Calculated properties

crystal  system  functional  remark  result
2×1-reconstructed Si0.5Ge0.5(100) surface, one H per dimer atom  etch step (*Ge)2(*SiH)GeH + H2O(g) + H2O(g) → (*Ge)2(*SiH)Ge(OH) + H2(g) + H2O(g) (H2O replacing H, with a second H2O as the proton's relay), surface area of 1.22 nm² per cell  r2SCAN+rVV10  one random arrangement of the alloy  zero-point correction to the activation barrier (from the adsorbed state) -0.12 eV; zero-point correction to the transition-state energy (relative to the separated reactants) 0.01 eV; zero-point correction to the co-adsorption energy of both molecules before reaction 0.13 eV; zero-point correction to the reaction energy (from the separated reactants to the separated products) -0.15 eV
bare (001) face of GaAs with the β-type centered (4×4) reconstruction  reaction PH3(g) → PH2* + H* (dissociative adsorption) at the two atoms of one dimer (bare As and bare As), dimer located midway along its block, lateral cell area 1.28 nm²  r2SCAN+rVV10  -  zero-point correction to the activation barrier (from the adsorbed state) -0.09 eV; zero-point correction to the transition-state energy (relative to the separated reactants) -0.05 eV; zero-point correction to the adsorption energy before reaction 0.04 eV
AlAs (110) surface, otherwise clean  reaction AsH3(g) + CH3* → AsH2* + CH4(g) (exchange with a surface group; the molecule's H atom bonds to the surface group's C atom, and the rest of the molecule stays on the surface) at a surface Al atom, neighbouring As atom carrying H, lateral cell area 1.36 nm²  r2SCAN+rVV10  -  zero-point correction to the activation barrier (from the adsorbed state) -0.07 eV; zero-point correction to the transition-state energy (relative to the separated reactants) 0.00 eV; zero-point correction to the adsorption energy before reaction 0.06 eV; zero-point correction to the reaction energy (from the separated reactants to the separated products) 0.08 eV
fluorinated β-Ga2O3(010), θ(F) = 11.6 nm⁻²  ligand transfer F* + GaCl3 → Cl* + GaFCl2, which hands Cl to a top Ga atom (originally bonded to 3 F and 2 O), surface area of 1.37 nm² per cell  r2SCAN+rVV10  the surface is metastable, as it has a lower form  zero-point correction to the activation barrier (from the adsorbed state) -0.02 eV; zero-point correction to the transition-state energy (relative to the separated reactants) 0.02 eV; zero-point correction to the adsorption energy before reaction 0.04 eV
H-covered Ge(110) surface, apart from the reacting sites  reaction SiH3CH3(g) → SiH2CH3* + H* (dissociative adsorption) at two bonded surface atoms (bare Ge and bare Ge), A = 1.36 nm² per surface cell  r2SCAN+rVV10  -  zero-point correction to the activation barrier (from the adsorbed state) -0.03 eV; zero-point correction to the transition-state energy (relative to the separated reactants) -0.01 eV; zero-point correction to the adsorption energy before reaction 0.02 eV; zero-point correction to the reaction energy (from the separated reactants to the product) 0.04 eV
biaxially strained (−3.0%) clean Si(001)-(2×1)  reaction SiH3CH3(g) → SiH2CH3* + H* (dissociative adsorption) at the two atoms of one dimer (bare Si and bare Si), A = 2.22 nm² per surface cell  r2SCAN+rVV10  -  zero-point correction to the activation barrier (from the adsorbed state) -0.02 eV; zero-point correction to the transition-state energy (relative to the separated reactants) 0.01 eV; zero-point correction to the adsorption energy before reaction 0.03 eV; zero-point correction to the reaction energy (from the separated reactants to the product) 0.04 eV
(0001) surface of β-Si3N4 covered with NH2 (6.0 nm⁻²) and NH (6.0 nm⁻²)  reaction N-H* + AlMe2(OiPr) → N-AlMe2* + iPrOH (first ligand exchange), in-plane supercell area of 1.50 nm²  r2SCAN+rVV10  -  zero-point correction to the activation barrier (from the adsorbed state) -0.09 eV; zero-point correction to the transition-state energy (relative to the separated reactants) -0.05 eV; zero-point correction to the adsorption energy before reaction 0.03 eV; zero-point correction to the reaction energy (from the separated reactants to the separated products) 0.00 eV
amorphous InGaZnO4 with 6.9 OH per nm²  reaction O-SiHCl2* + H2O → O-SiHCl(OH)* + HCl (co-reactant's ligand exchange; following O-H* + SiHCl3 → O-SiHCl2* + HCl; the grafted Si is bonded to one O of the surface), 1.16 nm² cell  r2SCAN+rVV10  one patch of a glass that a learned potential made; the saddle covers only part of the step  zero-point correction to the activation barrier (from the adsorbed state) -0.01 eV; zero-point correction to the transition-state energy (relative to the separated reactants) 0.11 eV
Si0.25Ge0.75(001)-(2×1), clean surface  reaction AsH3(g) → AsH2* + H* (dissociative adsorption) at the two atoms of one dimer (bare Si and bare Si), A = 2.51 nm² per surface cell  r2SCAN+rVV10  one random arrangement of the alloy  zero-point correction to the activation barrier (from the adsorbed state) -0.08 eV; zero-point correction to the transition-state energy (relative to the separated reactants) -0.02 eV; zero-point correction to the adsorption energy before reaction 0.06 eV; zero-point correction to the reaction energy (from the separated reactants to the product) 0.06 eV
Si(001) 2×1 surface, H-terminated away from the reaction site, with one Sb atom immediately beneath the site  reaction B2H6(g) → BH3* + BH3(g) (dissociative adsorption) at the two atoms of one dimer (bare Si and bare Si), A = 2.36 nm² per surface cell  r2SCAN+rVV10  the saddle covers only part of the step  zero-point correction to the activation barrier (from the adsorbed state) -0.11 eV; zero-point correction to the transition-state energy (relative to the separated reactants) -0.09 eV
α-cristobalite SiO2(101) with single silanols (one OH per surface Si) at 4.9 per nm²  reaction O-GaMe2* + O3 → O-GaMe(CH2-OOOH)* (oxidant's insertion; following O-H* + GaMe3 → O-GaMe2* + CH4; the grafted Ga is bonded to one O and one OH of the surface), A = 1.63 nm² per surface cell  r2SCAN+rVV10  an electron probably moves on adsorption; the surface has already gained unpaired spins  zero-point correction to the activation barrier (from the adsorbed state) -0.16 eV; zero-point correction to the adsorption energy before reaction 0.03 eV
AlN(10-10) surface with one terminal Al-F bond per top-layer Al and one terminal N-H bond per top-layer N  etch step *AlF + *N + HF(g) + H2O(g) → *AlF-F + *N-H + H2O(g) (HF splitting its H-F bond over AlF and N, with H2O as the proton's relay), simulation cell of 0.93 nm²  r2SCAN+rVV10  -  zero-point correction to the activation barrier (from the adsorbed state) -0.06 eV; zero-point correction to the transition-state energy (relative to the separated reactants) 0.12 eV; zero-point correction to the co-adsorption energy of both molecules before reaction 0.18 eV; zero-point correction to the reaction energy (from the separated reactants to the separated products) 0.08 eV
chlorinated (-111) surface of monoclinic HfO2, with 2.3 terminal and 6.9 bridging Cl per nm²  etch step *HfCl2 + *O + HF(g) + H2O(g) → *HfCl2-F + *O-H + H2O(g) (HF splitting its H-F bond over HfCl2 and O, with H2O as the proton's relay), at a site where one Hf atom starts bonded to O at 1.98, O at 2.03, O at 2.06, O at 2.17, O at 2.31, Cl at 2.42, Cl at 2.73 Å, 1.31 nm² cell  r2SCAN+rVV10  includes the strain of a crowded layer  zero-point correction to the activation barrier (from the adsorbed state) -0.04 eV; zero-point correction to the transition-state energy (relative to the separated reactants) 0.13 eV; zero-point correction to the co-adsorption energy of both molecules before reaction 0.16 eV; zero-point correction to the reaction energy (from the separated reactants to the separated products) 0.08 eV
Ta(110) with a terrace Cl coverage of 0.8 nm⁻²  etch step *TaCl3 + *Cl → TaCl4(g) (the Ta is an adatom, and takes Cl from the terrace), surface area of 1.23 nm² per cell  r2SCAN+rVV10  its electronic state is in doubt  zero-point correction to the activation barrier -0.01 eV
Ru(0001) with a terrace Cl coverage of 4.0 nm⁻²  etch step *RuO2Cl + *Cl → RuO2Cl2(g) (the Ru is an adatom, and takes Cl from the terrace), surface area of 1.01 nm² per cell  r2SCAN+rVV10  -  zero-point correction to the activation barrier -0.02 eV; zero-point correction to the reaction energy (to the separated products) -0.02 eV
otherwise H-covered Si0.75Ge0.25(001)-2×1, strained to the lattice of Si (−1.0%)  reaction SiH2Cl2(g) → SiH2Cl* + Cl* (dissociative adsorption; SiH2Cl goes to the Ge atom and Cl to the Si atom) at the two atoms of one dimer (bare Si and bare Ge), 2.36 nm² cell  r2SCAN+rVV10  one random arrangement of the alloy  zero-point correction to the activation barrier (from the adsorbed state) -0.01 eV; zero-point correction to the transition-state energy (relative to the separated reactants) 0.00 eV; zero-point correction to the adsorption energy before reaction 0.01 eV; zero-point correction to the reaction energy (from the separated reactants to the product) 0.02 eV
bare r-TiO2(110) (r = rutile)  ligand transfer O* + NbF5 → O-NbF4* + F*, which hands F to a top Ti atom (originally bonded to 5 O), surface area of 1.15 nm² per cell  r2SCAN+rVV10  sensitive to the slab's thickness  zero-point correction to the activation barrier (from the adsorbed state) -0.01 eV; zero-point correction to the transition-state energy (relative to the separated reactants) 0.03 eV; zero-point correction to the adsorption energy before reaction 0.04 eV; zero-point correction to the reaction energy (from the separated reactants to the product) 0.04 eV
W(110) with a terrace F coverage of 8.0 nm⁻²  etch step *WOF + *F → WOF2(g) (the W is an adatom, and takes F from the terrace), surface area of 1.13 nm² per cell  r2SCAN+rVV10  other bonds change too; the saddle may be that of another motion  zero-point correction to the activation barrier -0.01 eV
fluorinated rutile SnO2(110), with 4.7 terminal F and 4.7 bridging F per nm²  etch step *SnF + HF(g) → *SnF-F + H (on 1 O) (HF splitting its H-F bond), simulation cell of 1.29 nm²  r2SCAN+rVV10  sensitive to the slab's thickness  zero-point correction to the activation barrier (from the adsorbed state) -0.06 eV; zero-point correction to the transition-state energy (relative to the separated reactants) 0.02 eV; zero-point correction to the adsorption energy before reaction 0.08 eV; zero-point correction to the reaction energy (from the separated reactants to the product) 0.12 eV
alpha-AlF3 (01-12), 6-fold coordinated site  ligand transfer F* + SiHCl(CH3)2 → Cl* + SiHF(CH3)2, which hands Cl to a top Al atom (originally bonded to 6 F), surface area of 1.92 nm² per cell  r2SCAN+rVV10  the saddle may be that of another motion  zero-point correction to the activation barrier (from the adsorbed state) -0.02 eV; zero-point correction to the transition-state energy (relative to the separated reactants) 0.02 eV
fluorinated ZnO(10-10) in the wurtzite structure, 11.9×10¹⁴ F/cm²  ligand transfer F* + SOCl2 → Cl* + SOFCl, which hands Cl to a top Zn atom (originally bonded to 4 F and 1 O), surface area of 1.34 nm² per cell  r2SCAN+rVV10  the surface is metastable, as it has a lower form  zero-point correction to the activation barrier (from the adsorbed state) -0.02 eV; zero-point correction to the transition-state energy (relative to the separated reactants) 0.01 eV; zero-point correction to the adsorption energy before reaction 0.03 eV
otherwise H-covered 4H-SiC(000-1) with bilayer steps  reaction SiH3CH3(g) → SiH2CH3* + H* (dissociative adsorption; SiH2CH3 goes to the C atom and H to the Si atom) at an atom of a step's edge and the lower terrace's nearest (bare Si and bare C), 2.62 nm² cell  r2SCAN+rVV10  the saddle may be that of another motion  zero-point correction to the activation barrier (from the adsorbed state) -0.01 eV; zero-point correction to the transition-state energy (relative to the separated reactants) 0.04 eV
clean GaN (10-10) facet  reaction AsH3(g) → AsH2* + H* (dissociative adsorption; AsH2 goes to the Ga atom and H to the N atom) at two bonded surface atoms (bare Ga and bare N), A = 1.32 nm² per surface cell  r2SCAN+rVV10  -  zero-point correction to the activation barrier (from the adsorbed state) -0.12 eV; zero-point correction to the transition-state energy (relative to the separated reactants) -0.05 eV; zero-point correction to the adsorption energy before reaction 0.07 eV; zero-point correction to the reaction energy (from the separated reactants to the product) 0.15 eV
(10-14) NiCl2 surface  ligand transfer Cl* + HCOOH → HCOO* + HCl, which hands HCOO to a top Ni atom (originally bonded to 5 Cl), surface area of 1.44 nm² per cell  r2SCAN+rVV10  -  zero-point correction to the activation barrier (from the adsorbed state) -0.13 eV; zero-point correction to the transition-state energy (relative to the separated reactants) -0.07 eV; zero-point correction to the adsorption energy before reaction 0.06 eV; zero-point correction to the reaction energy (from the separated reactants to the separated products) -0.11 eV
Mo(110) with a terrace F coverage of 0.9 nm⁻²  etch step *MoO + *F → MoOF(g) (the Mo is an adatom, and takes F from the terrace), surface area of 1.12 nm² per cell  r2SCAN+rVV10  -  zero-point correction to the activation barrier -0.01 eV
Ti(0001) with a terrace Cl coverage of 0.8 nm⁻²  etch step *Ti + *Cl → TiCl(g) (the Ti is an adatom, and takes Cl from the terrace), surface area of 1.19 nm² per cell  r2SCAN+rVV10  r2SCAN+rVV10's magnetism here may be an artefact; the saddle may be that of another motion  zero-point correction to the activation barrier -0.01 eV
pristine (111) facet of bixbyite-phase In2O3  etch step CF4(g) → CF3 (on 1 O) + F (on 2 In) (CF4 breaking its C-F bond), simulation cell of 1.78 nm²  r2SCAN+rVV10  -  zero-point correction to the activation barrier (from the adsorbed state) -0.04 eV; zero-point correction to the transition-state energy (relative to the separated reactants) -0.03 eV; zero-point correction to the adsorption energy before reaction 0.01 eV; zero-point correction to the reaction energy (from the separated reactants to the product) 0.01 eV